Simulation summary

Calculations on SrB2PtO6 (R-3) (at 4 GPa) with GLLB-SC yield a computed min. direct gap of 3.942 eV.

Calculations on cubic Ca2AuBi (#225) (under biaxial strain of -2.25% in the (001) plane) with HSE06 yield an average volume per atom of 26.6 Å^3/atom.